DFT results

diamond-cubic Ge [Fd-3m], Re on Ge's site by HSE06 => distance between Re and its nearest neighbor Ge in the 0 charge state 2.43 angstrom, distance of the Re atom from the lattice site, charge 0 0.06 angstrom, distance between Re and its nearest neighbor Ge in the -1 charge state 2.39 angstrom, distance of the Re atom from the lattice site, charge -1 0.01 angstrom